Relaxed structures from a DFT study of one In atom on free-standing graphene with a single C vacancy, at 2% biaxial tension

They can include metastable forms and reference structures, such as a clean host or a free molecule. Learned potentials proposed many of the starting structures, and made any amorphous part.

A slab (C71In, net moment 1 μB), relaxed in r2SCAN+rVV10:
72
Lattice="15.0231 0 0 -7.5115 13.0104 0 0 0 14" pbc="T T F"
C 5.038 -0.001 6.045
C 7.51 0 6.027
C 7.512 1.446 6.04
C 1.246 7.945 6.045
C -0.004 8.667 6.039
C 2.493 8.664 6.048
C -0.004 10.111 6.027
C 2.486 10.108 6.048
C -1.247 10.836 6.03
C 1.239 10.835 6.028
C -1.238 12.283 6.026
C 1.235 12.282 6.026
C 2.472 13.007 6.049
C 5.024 1.446 6.063
C 10.001 1.443 6.075
C 3.768 2.171 6.099
C 6.265 2.172 6.051
C 8.759 2.171 6.057
C 11.259 2.166 6.121
C -1.266 3.634 6.136
C 1.268 3.641 6.123
C 3.765 3.622 6.08
C 6.263 3.618 6.063
C 8.761 3.617 6.07
C 11.261 3.618 6.097
C 0 4.345 6.113
C 5.012 4.342 6.067
C 7.512 4.342 6.071
C 10.012 4.34 6.078
C 12.508 4.346 6.101
C 2.516 4.351 6.086
C -2.508 5.787 6.077
C -0.002 5.784 6.074
C 2.506 5.789 6.066
C 5.009 5.787 6.071
C 7.511 5.788 6.088
C 10.013 5.786 6.08
C -1.254 6.504 6.066
C 1.25 6.503 6.06
C 3.755 6.505 6.064
C 6.26 6.512 6.091
C 8.762 6.512 6.095
C 11.265 6.505 6.074
C -3.751 7.945 6.072
C -1.252 7.946 6.05
C 3.746 7.943 6.062
C 6.254 7.956 6.124
C 8.764 7.957 6.127
C -5 8.665 6.104
C -2.5 8.666 6.056
C 4.993 8.661 6.095
C -4.987 10.103 6.141
C -2.494 10.11 6.052
C 4.977 10.097 6.139
C -3.734 10.831 6.094
C 3.724 10.826 6.095
C -3.705 12.279 6.092
C 3.701 12.274 6.101
C 2.536 1.447 6.183
C 12.491 1.437 6.222
C 1.278 2.2 6.202
C 13.753 2.19 6.225
C 7.508 8.691 6.182
C -4.933 12.994 6.238
C 0.011 1.6 6.343
C 7.505 10.128 6.318
C -6.219 10.832 6.32
C 6.2 10.822 6.343
C 4.928 12.981 6.284
C -6.093 12.243 6.513
C 6.079 12.222 6.588
In 0.011 0.027 7.974

A slab (C71In, net moment 1 μB), relaxed in r2SCAN+rVV10:
72
Lattice="15.0231 0 0 -7.5115 13.0104 0 0 0 14" pbc="T T F"
C 5.022 -0.001 6.019
C 7.51 0 6.004
C 9.998 -0.001 6.001
C 5.013 1.445 6.022
C 7.51 1.445 6.004
C 10.007 1.445 6.002
C 12.506 1.452 6.041
C -1.258 2.197 6.05
C 3.755 2.169 6.033
C 6.259 2.169 6.01
C 8.761 2.168 6
C 11.265 2.169 6.011
C -1.261 3.641 6.01
C 1.259 3.641 6.02
C 3.757 3.62 6.016
C 6.26 3.615 6.006
C 8.761 3.615 5.998
C 11.263 3.62 5.999
C 5.007 4.338 6.007
C 7.51 4.337 6
C 10.013 4.338 5.995
C -2.512 4.351 5.997
C -0.001 4.352 6.009
C 2.51 4.351 6.009
C -2.507 5.79 5.993
C -0.001 5.793 5.998
C 2.504 5.79 6
C 5.006 5.783 6.001
C 7.51 5.781 6
C 10.015 5.782 5.995
C -3.757 6.505 5.995
C -1.253 6.51 5.995
C 1.251 6.51 5.997
C 3.754 6.505 5.999
C 6.258 6.504 6.002
C 8.762 6.504 6
C -3.751 7.945 6.001
C 3.749 7.945 5.997
C 6.255 7.945 6.007
C 8.766 7.945 6.01
C -1.251 7.952 5.999
C 1.249 7.952 5.997
C -5.001 8.661 6.01
C -2.501 8.671 6.003
C -0.001 8.674 5.999
C 2.498 8.671 5.997
C 4.998 8.66 6.003
C 7.51 8.673 6.022
C -4.989 10.099 6.027
C -2.496 10.114 6.011
C -0.001 10.117 6.002
C 2.493 10.113 5.999
C 4.987 10.098 6.013
C -3.744 10.834 6.025
C -1.249 10.839 6.008
C 1.246 10.839 5.999
C 3.741 10.834 6.007
C -3.729 12.281 6.032
C -1.246 12.285 6.01
C 1.243 12.285 6
C 3.727 12.28 6.01
C 4.979 13 6.048
C 2.515 1.452 6.063
C -0.002 1.566 6.133
C 1.256 2.197 6.062
C 7.51 10.105 6.054
C -6.239 10.823 6.065
C 6.236 10.823 6.054
C -6.157 12.227 6.145
C 6.154 12.227 6.128
C -4.982 13.001 6.071
In 15.01 0.003 8.007

A slab (C71In, net moment 1 μB), relaxed in r2SCAN+rVV10:
72
Lattice="15.0231 0 0 -7.5115 13.0104 0 0 0 14" pbc="T T F"
In 7.51 13.002 5.993
C 2.515 1.453 7.938
C 12.506 1.453 7.938
C -0.001 1.567 7.854
C -1.258 2.198 7.93
C 1.256 2.198 7.931
C -6.157 12.228 7.868
C 6.154 12.227 7.868
C -4.982 13.001 7.937
C 4.979 13.001 7.938
C 5.022 0 7.983
C 7.51 0.001 7.987
C 9.998 0 7.983
C 5.013 1.445 7.979
C 7.51 1.445 7.986
C 10.007 1.446 7.977
C 3.755 2.169 7.968
C 6.26 2.169 7.986
C 8.761 2.169 7.985
C 11.265 2.17 7.965
C -1.261 3.642 7.969
C 1.259 3.642 7.97
C 3.758 3.621 7.983
C 6.26 3.615 7.992
C 8.761 3.615 7.99
C 11.263 3.621 7.979
C 5.007 4.338 7.994
C 7.51 4.337 7.996
C 10.013 4.338 7.99
C -2.512 4.351 7.982
C -0.001 4.353 7.975
C 2.51 4.351 7.986
C -2.507 5.79 7.992
C -0.001 5.794 7.988
C 2.505 5.79 7.997
C 5.006 5.783 8.004
C 7.51 5.782 8.004
C 10.015 5.783 7.999
C -3.757 6.506 7.999
C -1.253 6.511 7.992
C 1.251 6.511 7.995
C 3.755 6.506 8.004
C 6.258 6.505 8.007
C 8.762 6.505 8.004
C -3.751 7.946 8.001
C 3.749 7.946 8.007
C 6.255 7.946 8.005
C 8.766 7.946 8.002
C -1.251 7.952 7.995
C 1.249 7.952 7.997
C -5.001 8.661 8.001
C -2.501 8.672 7.997
C -0.001 8.674 7.994
C 2.498 8.672 8.001
C 4.998 8.661 8.006
C 7.51 8.673 7.994
C -4.989 10.099 7.988
C -2.496 10.114 7.993
C -0.001 10.118 7.993
C 2.493 10.114 7.996
C 4.987 10.099 7.991
C 7.51 10.106 7.961
C -6.239 10.824 7.951
C -3.744 10.835 7.985
C -1.249 10.84 7.991
C 1.246 10.84 7.993
C 3.741 10.835 7.988
C 6.236 10.824 7.952
C -3.729 12.281 7.976
C -1.246 12.286 7.988
C 1.243 12.286 7.989
C 3.727 12.281 7.977
